Calculated properties

formula & case & method & remark & log10 of the gas-surface reaction rate per open site in s⁻¹ at 1 Torr and 250 °C, gas phase as the initial state & log10 of the gas-surface reaction rate per open site in s⁻¹ at 1 Torr and 600 °C, gas phase as the initial state & log10 k (k in s⁻¹) at 25 °C, starting from the adsorbed state & log10 k (k in s⁻¹) at 250 °C, starting from the adsorbed state & log10 k (k in s⁻¹) at 600 °C, starting from the adsorbed state \\
\hline
clean surface of amorphous InGaZnO$_4$ & etch step CH3F(g) → CH3 (on 1 O) + F (on 1 In and 1 Zn) (CH3F breaking its C-F bond), simulation cell with a 1.16 nm² cross-section parallel to the surface & transition-state theory on HSE06-D3(BJ)//r2SCAN+rVV10 & not checked against measurements; one patch of a glass that a learned potential made & -10.7 & -5.5 & -21.5 & -7.2 & 0.5 \\